Calculated properties

stannite copper cadmium germanium sulfide; DFT-r2SCAN; mean on site force constant (Cu): 60 N/m; mean on site force constant (Cd): 92 N/m; mean on site force constant (Ge): 231 N/m; mean on site force constant (S): 150 N/m
ordered Sn₀.₅Ge₀.₅Se₂ (space group P4̄2c); r2SCAN+rVV10; mean on site force constant (Sn): 187 N/m; mean on site force constant (Ge): 216 N/m; mean on site force constant (Se): 117 N/m